First-principles data

Task: estimate the DFT (r2SCAN) result for Hf2C (P-3m1, trigonal) (in the unit cell of Ta2C).
Answer: lowest optical-branch frequency at the BZ center (negative for an imaginary mode) 158.9 1/cm

Q: What does MACE-MPA-0+D3(BJ) (machine-learned potential) give for Bi2OS2 (P4/nmm, tetragonal) (-1.5% (110) biaxial strain)?
A: The lowest optical-branch frequency at the BZ center (negative for an imaginary mode) is 25.81 1/cm.